First-principles data

| Crystal | Space group | System | Method | Remark | Result | experiment |
|---|---|---|---|---|---|---|
| YbAl3 (ytterbium trialuminide) | Pm-3m | (311) surface, 7.6 Å thick film | r2SCAN | doubtful | surface energy γ 1.4 J/m² | - |
| Co2Al5 | P63/mmc | Ru substituting for Al (next to 6 Al and 6 Co), 1 in 20 | HSE06 | - | substitution energy 1.1 eV | - |
| Ga3RhSc4(110) surface | P4/mmm | 11.6 Å thick film | PBEsol | - | work function φ 3.9 eV | - |
| Ru2CoCu | P-6m2 | (11-20) surface, 3.9 Å film | HSEsol | - | net magnetic moment μ 1.2 Bohr magnetons per atom | - |
| C5Hf4Nb | C2/m | Vac_C⁰ (site 1 of 3), cell size N_atoms = 30 | HSE06 | - | DOS near EF (about ±0.4 eV) 0.188 states/eV per atom | - |
| rock-salt GaN | Fm-3m | Ru substituting for Ga, 1 in 16 | HSE06 | doubtful | theoretical largest energy gap near the Fermi level 0.734 eV | undoped GaN (wurtzite, P63mc): band gap 3.42 eV (300 K) |
| CuInPdTi(110) surface | F-43m | 6.7 Å thick film | LDA | - | DOS near EF (about ±0.2 eV) 0.970 states/eV per atom | - |
| RhS3Sb | P21/m | - | PET-MAD-S 1.6+D3(BJ) (machine-learned potential) | - | E_form -0.5 eV/atom | - |
| Pd9Ta2V | P4/mmm | Va_Pd⁰ (site 2 of 4), cell size N_atoms = 24 | r2SCAN | not the ground state; doubtful: the average over energy may be far from the value at the Fermi level itself, and can even change the other way | DOS near EF (about ±0.4 eV) 0.559 states/eV per atom | - |
| As3Au6Cs2Rb4Sb | Pm | - | AM05 | - | theoretical energy gap 1.1 eV | - |
| Ba2O6SnTi | Amm2 | Ba_i⁰, cell size N_atoms = 30 | HSE06 | - | theoretical energy gap between occupied and unoccupied states 1.264 eV | - |
| KSe2Tl | I4/mcm | Vac_K⁰, 32-atom supercell, referenced to the pure elements | MACE-MPA-0 (machine-learned potential) | - | E_form 2.3 eV | - |